Calculations on ordered Hf0.5Ti0.5F3 [R-3m] with r²SCAN+U yield a quadrupole coupling size (Ti) of 32.5 MHz, a highest NQR line (Ti) of 6.96 MHz, a field gradient Vzz (F) of 6.24 ×10²¹ V/m² and a field gradient's asymmetry (F) of 0.12.